Crystal, System, Theory, Remark, Mean high-frequency relative permittivity
monoclinic (P21/c) Hf0.5Zr0.5O2 with Sn on 12.5% of the cation sites, "stress-free, one quasi-random Hf14Zr14Sn4O64 cell", HSE, not checked against measurements, 4.36
polar orthorhombic (Pca21) Hf0.75Zr0.25O2 with Sr on 3.12% of the cation sites and compensating vacancies on 1.56% of the O sites, "stress-free, one quasi-random Hf23Zr8SrO63 cell", HSE, not checked against measurements, 4.43
polar orthorhombic (space group No. 29) ZrO2 co-substituted with Gd (3.12% of cation sites) and Ga (3.12% of cation sites) plus compensating O-site vacancies (1.56% of O sites), "σ = 0, single SQS configuration, Zr30GdGaO63", GGA-PBEsol, not checked against measurements, 5.44
tetragonal (P42/nmc) Hf0.5Zr0.5O2 with Ga on 12.5% of the cation sites and compensating vacancies on 3.12% of the O sites, "clamped to the polar phase's (001) plane at 0% biaxial strain, in its own lowest orientation, one quasi-random Hf14Zr14Ga4O62 cell", r²SCAN, "not checked against measurements; the tetragonal cell is distorted, and is tetragonal only on average", 4.72
"polar orthorhombic (Pca21) HfO2 with Y on 12.5% of the cation sites, Ti on 6.25% of the cation sites and compensating vacancies on 3.12% of the O sites", "stress-free, one quasi-random Hf26Y4Ti2O62 cell", GGA-PBEsol, not checked against measurements; the polar phase is strongly distorted, 5.10
"tetragonal (P42/nmc) HfO2 with La on 3.12% of the cation sites, Sc on 3.12% of the cation sites and compensating vacancies on 1.56% of the O sites", "stress-free, one quasi-random Hf30LaScO63 cell", r²SCAN, "not checked against measurements; the tetragonal cell is distorted, and is tetragonal only on average", 4.70
charge-compensated Sb-doped tetragonal ZrO2 (P42/nmc) with Sb on 18.8% of cation sites and vacancies on 4.69% of O sites, "σ = 0, single SQS configuration, Zr26Sb6O61", GGA-PBEsol, "not checked against measurements; the tetragonal cell is distorted, and is tetragonal only on average", 5.85
monoclinic P21/c Hf0.5Zr0.5O2 doped with 18.8% Ge on the cation sites, "σ = 0, single SQS configuration, Hf13Zr13Ge6O64", r²SCAN, not checked against measurements; the monoclinic phase is strongly distorted, 4.60
"Sc,V-codoped polar orthorhombic ZrO2 (Pca2₁) with 6.25% Sc and 6.25% V on the cation sites", "σ = 0, single SQS configuration, Zr28Sc2V2O64", GGA-PBEsol, not checked against measurements, 5.71
"lead-doped Hf0.5Zr0.5O2, monoclinic P21/c polymorph, 6.25% cation-site substitution, 3.12% of O sites vacant as compensation", "σ = 0, single SQS configuration, Hf15Zr15Pb2O62", r²SCAN+rVV10, not checked against measurements, 4.90
charge-compensated Y-doped tetragonal Hf0.5Zr0.5O2 (P42/nmc) with Y on 6.25% of cation sites and vacancies on 1.56% of O sites, "epitaxially strained to the (111) plane of the polar phase at +2% biaxial strain, in its own lowest-energy orientation, single Hf15Zr15Y2O63 SQS", GGA-PBEsol, "not checked against measurements; the tetragonal cell is distorted, and is tetragonal only on average", 5.24
"germanium-doped tetragonal ZrO2 (P42/nmc) at 6.25% cation substitution, dopants stacked in consecutive adjacent cation planes normal to the polar structure's c axis", "Zr30Ge2O64 periodic cell, no epitaxial constraint, relaxed lattice", r²SCAN+rVV10, not checked against measurements, 5.05
monoclinic (P21/c) Hf0.5Zr0.5O2 with Se on 3.12% of the anion sites, "σ = 0, single SQS configuration, Hf16Zr16O62Se2", r²SCAN, not checked against measurements, 5.04
monoclinic P21/c ZrO2 doped with 6.25% Ti on the cation sites, "σ = 0, single SQS configuration, Zr30Ti2O64", r²SCAN+rVV10, not checked against measurements, 5.00
polar orthorhombic (space group No. 29) Hf0.5Zr0.5O2 co-substituted with La (3.12% of cation sites) and Al (3.12% of cation sites) plus compensating O-site vacancies (1.56% of O sites), "σ = 0, single SQS configuration, Hf15Zr15LaAlO63", r²SCAN+rVV10, not checked against measurements, 4.86
tetragonal (P42/nmc) ZrO2 with Tm on 18.8% of the cation sites and compensating vacancies on 4.69% of the O sites, "stress-free, one quasi-random Zr26Tm6O61 cell", HSE, "not checked against measurements; the tetragonal cell is distorted, and is tetragonal only on average; nearer to cubic than to tetragonal", 4.52
polar Pca2₁ Hf0.5Zr0.5O2 containing Ba on 9.38% of cation sites together with compensating O-site vacancies on 4.69% of O sites, "σ = 0, single SQS configuration, Zr15Hf14Ba3O61", LDA, not checked against measurements; a more distorted form of the stress-free polar phase is lower, 5.22
tetragonal (P42/nmc) ZrO2 with Ca on 6.25% of the cation sites and compensating vacancies on 3.12% of the O sites, "clamped to the polar phase's (111) plane at +2% biaxial strain, in its own lowest orientation, one quasi-random Zr30Ca2O62 cell", r²SCAN+rVV10, "not checked against measurements; the tetragonal cell is distorted, and is tetragonal only on average", 4.92
tetragonal (P42/nmc) Hf0.5Zr0.5O2 with Sr on 6.25% of the cation sites and compensating vacancies on 3.12% of the O sites, "clamped to the polar phase's (111) plane at -2% biaxial strain, in its own lowest orientation, one quasi-random Hf15Zr15Sr2O62 cell", GGA-PBEsol, "not checked against measurements; the tetragonal cell is distorted, and is tetragonal only on average", 5.19
polar orthorhombic (Pca21) Hf0.5Zr0.5O2 with Ta on 6.25% of the cation sites and N on 3.12% of the anion sites, "stress-free, one quasi-random Hf15Zr15Ta2O62N2 cell", HSE, not checked against measurements, 4.70
polar orthorhombic (Pca21) HfO2 with Sc on 12.5% of the cation sites and Nb on 12.5% of the cation sites, "stress-free, one quasi-random Hf24Sc4Nb4O64 cell", r²SCAN+rVV10, not checked against measurements, 4.97
"Al,Nb-codoped polar orthorhombic HfO2 (Pca2₁) with 6.25% Al and 6.25% Nb on the cation sites", "σ = 0, single SQS configuration, Hf28Al2Nb2O64", r²SCAN, not checked against measurements, 4.74
"terbium-doped ZrO2, monoclinic P21/c polymorph, 6.25% cation-site substitution, 1.56% of O sites vacant as compensation", "σ = 0, single SQS configuration, Zr30Tb2O63", HSE, not checked against measurements, 4.44
"ZrO2:La,Y (P21/c monoclinic), La on 6.25% and Y on 6.25% of cation sites, compensating vacancies on 3.12% of O sites", "σ = 0, single SQS configuration, Zr28La2Y2O62", r²SCAN+rVV10, not checked against measurements, 4.77
monoclinic P21/c Hf0.5Zr0.5O2 with 12.5% of the cation sites substituted by P and 3.12% left vacant for charge compensation, "σ = 0, single SQS configuration, Zr14Hf13P4O64", r²SCAN+rVV10, not checked against measurements, 4.46
"Ga,Ta-codoped polar orthorhombic Hf0.5Zr0.5O2 (Pca2₁) with 6.25% Ga and 6.25% Ta on the cation sites", "σ = 0, single SQS configuration, Hf14Zr14Ga2Ta2O64", r²SCAN+rVV10, not checked against measurements, 4.92
polar Pca2₁ Hf0.5Zr0.5O2 containing Zn on 6.25% of cation sites together with compensating O-site vacancies on 3.12% of O sites, "σ = 0, single SQS configuration, Hf15Zr15Zn2O62", LDA, not checked against measurements, 5.24
charge-compensated Eu-doped tetragonal Hf0.5Zr0.5O2 (P42/nmc) with Eu on 18.8% of cation sites and vacancies on 4.69% of O sites, "σ = 0, single SQS configuration, Hf13Zr13Eu6O61", LDA, "not checked against measurements; the tetragonal cell is distorted, and is tetragonal only on average; nearer to cubic than to tetragonal", 5.19
polar orthorhombic (space group No. 29) ZrO2 co-substituted with Al (6.25% of cation sites) and Ce (3.12% of cation sites) plus compensating O-site vacancies (1.56% of O sites), "σ = 0, single SQS configuration, Zr29Al2CeO63", GGA-PBEsol, not checked against measurements, 5.49
tetragonal P42/nmc HfO2 co-doped with Nb on 6.25% of cation sites and N on 3.12% of anion sites, "σ = 0, single SQS configuration, Hf30Nb2O62N2", LDA, "not checked against measurements; the cell is held, and may deform if free", 5.44
"tetragonal (P42/nmc) HfO2 with Y on 12.5% of the cation sites and compensating vacancies on 3.12% of the O sites, with the dopants clustered on neighbouring sites", "Hf28Y4O62 periodic cell, no epitaxial constraint, relaxed lattice", HSE, "not checked against measurements; the tetragonal cell is distorted, and is tetragonal only on average; the cell is held, and may deform if free", 4.32
charge-compensated Gd-doped tetragonal Hf0.5Zr0.5O2 (P42/nmc) with Gd on 6.25% of cation sites and vacancies on 1.56% of O sites, "σ = 0, single SQS configuration, Hf15Zr15Gd2O63", LDA, "not checked against measurements; the cell is held, and may deform if free", 5.35